Calculated properties

compound; symmetry; system; theory; result
trigonal Pt3HfSe4Te4; P3m1; isolated sheet, layer count 1; r2SCAN+D3(BJ); "mean nearest-neighbour distance 2.597 Å; thickness between the outermost atoms 3.014 Å; lattice parameter a 7.626 Å"
chalcopyrite copper aluminum disulfide(110) surface; -; 5.6 Å thick; r2SCAN meta-GGA; "mean nearest-neighbour distance 2.214 Å; slab thickness between the outermost nuclei 4.354 Å; closest atom–atom distance 2.162 Å"
akimotoite (magnesium metasilicate); -; (10-11) slab, 11.7 Å thick; DFT-LDA; "mean nearest-neighbour distance 1.769 Å; slab thickness between the outermost nuclei 11.22 Å; closest atom–atom distance 1.614 Å"
ordered GeAs0.5P0.5; -; isolated sheet; DFT (PBE); "mean nearest-neighbour distance 2.401 Å; thickness between the outermost atoms 5.039 Å; lattice parameter a 3.738 Å; lattice parameter b 21.82 Å; average distance d_avg from P to the 3 nearest atoms 2.385 Å; average distance d_avg from As to the 3 nearest atoms 2.480 Å"
rhombohedral CuAg(11-20) surface; R-3m; 9.6 Å thick; r2SCAN meta-GGA; "mean nearest-neighbour distance 2.605 Å; slab thickness between the outermost nuclei 8.409 Å; closest atom–atom distance 2.492 Å"
TiNbO4; Cmmm; (100) surface, 13.4 Å film; DFT (PBE); "mean nearest-neighbour distance 1.920 Å; slab thickness between the outermost nuclei 12.92 Å; closest atom–atom distance 1.824 Å"
trigonal AlGa2P2As(11-20) surface; P3m1; 9.8 Å thick; DFT (PBEsol); "mean nearest-neighbour distance 2.355 Å; slab thickness between the outermost nuclei 8.506 Å; closest atom–atom distance 2.313 Å"
tetragonal AgI; P4/nmm; sheet, 1 layer; PBE+D3(BJ); "mean nearest-neighbour distance 2.907 Å; thickness between the outermost atoms 3.892 Å; lattice parameter a 4.319 Å"
β-GaSe; P63/mmc; sheet, 4 layers; PBE+D3(BJ); "mean nearest-neighbour distance 2.461 Å; thickness between the outermost atoms 28.75 Å; average layer spacing d_avg 7.979 Å"
PdCo; -; (100)-oriented slab, film thickness ~8 Å, {110}-oriented with respect to the parent cubic axes, Cu in place of the outermost Pd; DFT (PBEsol); "mean nearest-neighbour distance 2.409 Å; thickness between the outermost atoms 6.402 Å; substituent–host nearest-neighbor distance in the film 2.451 Å"
delta-AuSn; P63/mmc; (10-10) surface, 3.8 Å film; DFT (PBE); "mean nearest-neighbour distance 2.794 Å; slab thickness between the outermost nuclei 1.930 Å; closest atom–atom distance 2.794 Å"
monoclinic ordered In0.25Al0.75As(010) surface; Cm; 4.1 Å thick; DFT (PBEsol); "mean nearest-neighbour distance 2.426 Å; slab thickness between the outermost nuclei 2.859 Å; closest atom–atom distance 2.403 Å"
platinum (Pt); -; (001) slab, 13.9 Å thick; DFT (PBE); "mean nearest-neighbour distance 2.784 Å; slab thickness between the outermost nuclei 11.80 Å; closest atom–atom distance 2.770 Å"
SnFe3; -; (0001)-oriented slab, thickness ≈ 8 Å, Ge substituted for the outermost Sn; DFT (PBEsol); "mean nearest-neighbour distance 2.482 Å; thickness between the outermost atoms 6.373 Å; substituent–host nearest-neighbor distance in the film 2.640 Å"
monoclinic PtSnS2Se2; P2/m; isolated sheet, layer count 1; PBE+D3(BJ); "mean nearest-neighbour distance 2.471 Å; thickness between the outermost atoms 2.902 Å; lattice parameter a 3.689 Å; lattice parameter b 6.375 Å"
hexagonal PtRu(11-20) surface; P-6m2; 5.5 Å thick; r2SCAN meta-GGA; "mean nearest-neighbour distance 2.560 Å; slab thickness between the outermost nuclei 4.023 Å; closest atom–atom distance 2.505 Å"
hexagonal AlScY2O6(11-20) surface; P-6m2; 5.3 Å thick; DFT (PBEsol); "mean nearest-neighbour distance 1.961 Å; slab thickness between the outermost nuclei 3.597 Å; closest atom–atom distance 1.771 Å"
ZnSiSb2; R3m; (11-20) surface, 10.7 Å film; DFT (PBE); "mean nearest-neighbour distance 2.579 Å; slab thickness between the outermost nuclei 9.654 Å; closest atom–atom distance 2.499 Å"
B2 TiRu(110) surface; -; 4.4 Å thick; DFT (PBE); "mean nearest-neighbour distance 2.525 Å; slab thickness between the outermost nuclei 2.095 Å; closest atom–atom distance 2.525 Å"
In2AlSb3; I-4m2; (100) surface, 4.6 Å film; DFT (PBE); "mean nearest-neighbour distance 2.748 Å; slab thickness between the outermost nuclei 3.389 Å; closest atom–atom distance 2.647 Å"
orthorhombic ordered W0.75Mo0.25Si2(010) surface; Immm; 11.7 Å thick; DFT (PBEsol); "mean nearest-neighbour distance 2.551 Å; slab thickness between the outermost nuclei 10.25 Å; closest atom–atom distance 2.509 Å"
tetragonal ScCu2N2I(100) surface; I-4m2; 4.0 Å thick; DFT (PBE); "mean nearest-neighbour distance 2.063 Å; slab thickness between the outermost nuclei 7.840 Å; closest atom–atom distance 1.801 Å"
Cd2MnS3; Imm2; (010) surface, 18.1 Å film; DFT (PBEsol); "mean nearest-neighbour distance 2.413 Å; slab thickness between the outermost nuclei 16.29 Å; closest atom–atom distance 2.345 Å"
trigonal WSSe; P-3m1; isolated sheet, N = 5 layers; PBE+D3(BJ); "mean nearest-neighbour distance 2.453 Å; thickness between the outermost atoms 28.23 Å; average layer spacing d_avg 6.243 Å"
alpha-cristobalite silica(001) surface; -; 5.3 Å thick; DFT (PBE); "mean nearest-neighbour distance 1.587 Å; closest atom–atom distance 1.534 Å"
orthorhombic PdPtGeSi(010) surface; Pmc21; 12.2 Å thick; DFT (PBEsol); "mean nearest-neighbour distance 2.437 Å; slab thickness between the outermost nuclei 10.89 Å; closest atom–atom distance 2.359 Å"
tetragonal CuZrTa(100) surface; I4mm; 5.8 Å thick; DFT (PBEsol); "mean nearest-neighbour distance 2.639 Å; slab thickness between the outermost nuclei 4.544 Å; closest atom–atom distance 2.441 Å"
orthorhombic SnPbS2(010) surface; Amm2; 4.1 Å thick; r2SCAN meta-GGA; "mean nearest-neighbour distance 2.618 Å; slab thickness between the outermost nuclei 3.443 Å; closest atom–atom distance 2.549 Å"
TaSeSI2; -; isolated sheet; DFT (PBEsol); "mean nearest-neighbour distance 2.535 Å; thickness between the outermost atoms 4.379 Å; lattice parameter a 7.051 Å; lattice parameter b 11.74 Å; average distance d_avg from Ta to the 9 nearest atoms 2.751 Å"
monoclinic W3Ge2Si4(001) surface; C2/m; 18.0 Å thick; DFT (PBEsol); "mean nearest-neighbour distance 2.568 Å; slab thickness between the outermost nuclei 17.19 Å; closest atom–atom distance 2.494 Å"
monoclinic SnPbTl2Te4(100) surface; C2/m; 14.8 Å thick; DFT (PBEsol); "mean nearest-neighbour distance 3.025 Å; slab thickness between the outermost nuclei 13.97 Å; closest atom–atom distance 2.944 Å"
Ga13C2; -; (0001)-oriented slab, thickness ≈ 12 Å, Al substituted for the outermost Ga; DFT (PBEsol); "mean nearest-neighbour distance 2.151 Å; thickness between the outermost atoms 10.51 Å; substituent–host nearest-neighbor distance in the film 1.952 Å"